DFT results

Q: What does DFT (r2SCAN) give for ordered NaMnP₀.₅As₀.₅ in P4mm (spin polarisation off)?
A: The density of states within about 0.4 eV of the Fermi level is 0.786 states/eV per atom.

Q: What does rev-vdW-DF2 give for ordered TiSe₀.₇₅Te₁.₂₅ in P3m1?
A: The density of states within about 0.4 eV of the Fermi level is 0.607 states/eV per atom.

Task: estimate the DFT-PBEsol result for WMoGe2Si2 in Cm (-3% biaxial strain in the (010) plane).
Answer: density of states within about 0.4 eV of the Fermi level 0.179 states/eV per atom

Task: estimate the rev-vdW-DF2 result for Pb2Si4C5Ge in P3m1.
Answer: density of states within about 0.4 eV of the Fermi level 0.155 states/eV per atom

Task: estimate the vdW-DF2 result for ScB7N8 in P-6m2 (on the lattice of AlB7N8).
Answer: density of states within about 0.4 eV of the Fermi level 0.067 states/eV per atom

Q: What does DFT-PBEsol give for Fe₂CoNi in P4mm (uniaxial [100] strain of +1.5%)?
A: The density of states within about 0.4 eV of the Fermi level is 1.073 states/eV per atom, the spin polarisation near the Fermi level is -33.32 %, the largest spin moment on one atom is 2.610 μB and the uniaxial stress, positive in tension is 1.807 GPa.

Task: estimate the PBE+D3(BJ) result for ordered WSnS₀.₅Se₃.₅ in P3m1.
Answer: density of states within about 0.4 eV of the Fermi level 0.244 states/eV per atom

Q: What does DFT (LDA) give for Ga₈NAs₄Sb₃ in P3m1?
A: The density of states within about 0.4 eV of the Fermi level is 0.117 states/eV per atom.

Q: What does rev-vdW-DF2 give for ordered WS₁.₅Se₀.₅ in P3m1 (fixed Ge₂S₃Se cell)?
A: The density of states within about 0.4 eV of the Fermi level is 0.482 states/eV per atom.

Q: What does DFT (LDA) give for HfNbGe2O8 in P-4m2 (at 4.5 GPa)?
A: The density of states within about 0.4 eV of the Fermi level is 0.175 states/eV per atom.

Task: estimate the DFT (r2SCAN) result for Hf6CN5 in P-3m1.
Answer: density of states within about 0.4 eV of the Fermi level 0.264 states/eV per atom

Q: What does DFT-PBEsol give for Co2NiPtGe2Si2 in I4mm (remark: doubtful)?
A: The density of states within about 0.4 eV of the Fermi level is 0.527 states/eV per atom.

Task: estimate the DFT-PBE result for MnCoPtPd in Pmm2 (uniaxial [100] strain of -1.5%).
Answer: density of states within about 0.4 eV of the Fermi level 1.034 states/eV per atom, largest spin moment on one atom 3.591 μB, energy relative to the unstrained cell 2.524 meV/atom and uniaxial stress, positive in tension -3.760 GPa

Task: estimate the DFT-PBE result for Mn2AuPd in Pmmm.
Answer: density of states within about 0.4 eV of the Fermi level 0.489 states/eV per atom and largest spin moment on one atom 3.712 μB

Task: estimate the DFT-PBEsol result for Nb₃WO₈ in Cmmm (+1.5% (100) biaxial strain, out-of-plane dimension fixed).
Answer: density of states within about 0.4 eV of the Fermi level 0.482 states/eV per atom, energy relative to the unstrained cell 9.546 meV/atom and mean in-plane stress, positive in tension 9.071 GPa

Q: What does DFT (LDA) give for Hf₄Ni₇Ge₆ in Im-3m (+4.5% (001) biaxial strain, out-of-plane dimension fixed)?
A: The density of states within about 0.4 eV of the Fermi level is 0.756 states/eV per atom.